{"compound": "interstitial O in amorphous InGaZnO4 (cooled at 3 K/ps)", "system": "Fermi level at the conduction band minimum, against ½O2", "method": "DD-PBE0", "remark": "a learned potential made the glass; not checked against measurements, and a related check on crystals missed", "std. dev. of formation energy over sites, q = 0 [eV]": 0.21, "std. dev. of formation energy over sites, q = -2 [eV]": 0.29}
{"compound": "hydroxylated monoclinic ZrO2(-111) (4.5 bridging OH per nm²) with adsorbed CF4", "system": "associative (non-dissociative) adsorption at 0.75 nm⁻²", "method": "r2SCAN+rVV10", "surface deformation energy [eV]": 0.00, "energy cost of distorting the adsorbate from its free geometry to its adsorbed geometry [eV]": 0.01, "interaction energy between the distorted adsorbate and distorted surface [eV]": -0.39, "adsorption energy contribution from nonlocal vdW correlation [eV]": -0.22, "ΔZPVE upon adsorption [eV]": 0.02, "maximum adsorbate vibrational wavenumber (harmonic approximation) [cm⁻¹]": 1269}
{"compound": "the reaction Mo(C6H6)2* → Mo(C6H6)* + C6H6* on Mo(110) precovered with 4.6 NH per nm²", "system": "1.75 nm² cell", "method": "RPBE//rev-vdW-DF2", "remark": "the saddle is mainly another motion than the bond's breaking; the reactant is unbound in this method, so this means little", "transition-state energy relative to the adsorbed reactant [eV]": 1.20}
{"compound": "methylated amorphous SiO2 (a model of SiOCH), with 2.8 Si-CH3 and 1.4 OH per nm², carrying the product of Ru(chd)(CO)3 → Ru(chd)(CO)2* + CO", "system": "H2 adsorbed, cell footprint 1.45 nm²", "method": "r2SCAN+rVV10", "remark": "not checked against measurements; one patch of a glass that a learned potential made; the slab may have a lower form", "molecular adsorption energy (negative if bound) [eV]": -0.08}
{"compound": "extra carbon atom in an interstitial position near the SiO2/SiC(1-100) boundary (4H polytype)", "system": "0.9 Å into the 4H-SiC from interface 1, bonded to 3 C at charge +2, bonded to 3 C + 1 Si at charge -4", "method": "HISS", "remark": "one site in one model; shallow levels aren't counted; includes a wider rearrangement of the stack; the defect moves or rebonds away from this site", "stable charge state q at EF = EV (4H-SiC) [e]": 2, "stable charge q for a Fermi energy at the 4H-SiC conduction-band edge [e]": -4}
{"compound": "the gas-phase addition MoO2(acac)2 + H2O → MoO(acac)2(OH)2", "system": "acac: acetylacetonate", "method": "ωB97X-D3(BJ)", "Mo Hirshfeld charge (product) [e]": 0.99}
{"compound": "initially bare Al(111), after adsorbing 14.5 F per nm²", "system": "0.83 nm² cell", "method": "rev-vdW-DF2//r2SCAN+rVV10", "remark": "a rebuilt layer, which a real surface needn't reach; r2SCAN+rVV10 missed its lab check on level shifts", "work function Φ [eV]": 5.54, "change in work function from the unmodified surface [eV]": 1.29}
{"compound": "amorphous MoO3, OH coverage 4.1 nm⁻² (native MoOx model)", "system": "reaction MoO2Cl2 → MoO2Cl* + Cl*, cell footprint 1.46 nm²", "method": "rev-vdW-DF2//r2SCAN+rVV10", "remark": "not checked against measurements; one patch of a glass that a learned potential made; the product isn't quite the equation's", "reaction energy before product desorption, relative to the separated reactants [eV]": -0.46}
{"compound": "bare W(110)", "system": "reaction HfCp(NMe2)3 → C11H22HfN3* + H* (by C-H scission; HfCp(NMe2)3 = (cyclopentadienyl)tris(dimethylamido)hafnium) at a full inhibitor layer of HCOOH (bound by HCOOH → CHO2* + ½ H2; 7.4 per nm²), less one molecule per cell,, 1.48 nm² cell, gas at 10 Pa", "method": "transition-state theory on rev-vdW-DF2//r2SCAN+rVV10", "remark": "not checked against measurements; a product has no bond to the surface, and might desorb; with estimated vibrations", "common logarithm of the rate coefficient for the reverse process (per second) at 250 °C": 10.9}
{"compound": "O vacancy near the amorphous Al2O3/amorphous In3GaZn2O8 interface", "system": "0.6 Å into the amorphous In3GaZn2O8 from interface 2, total charge 0, reaction: the O vacancy + H2 → 2 H on its cations", "method": "r²SCAN", "remark": "one path at one site in one model; more than one step, with one saddle converged; a lower spin state wasn't relaxed; not checked against measurements", "ETS − EIS [eV]": 0.45}
{"compound": "gas-phase ion-pair formation e⁻ + HfCl2(OMe) → HfCl(OMe)⁺ + Cl⁻ + e⁻", "method": "CCSD(T)//ωB97X-D3(BJ)", "remark": "not checked against measurements", "thermochemical threshold Eth(0 K) [eV]": 8.46}
{"compound": "cleavage of the CF3–C2H5 bond in gas-phase CF3CH2CH3", "system": "parent molecule: 1,1,1-trifluoropropane", "method": "B2GP-PLYP-D3(BJ)//ωB97X-D3(BJ)", "remark": "not checked against measurements", "BDE(0 K) [eV]": 4.21}